{"formula": "clean m-HfO2(-111)", "case": "surface O atom (bonded to Hf, and to W of the adsorbate; 0.6 Å above the adsorbate-free surface's top heavy atom) beside reacted WF6 (split into F5W (on Hf and O) and F (on Hf)), 0.76 nm⁻² coverage", "xc": "r2SCAN+rVV10", "remark": "other products may be lower", "r(O-Hf) [Å]": 2.11, "surface–adsorbate O–W bond length [Å]": 1.80}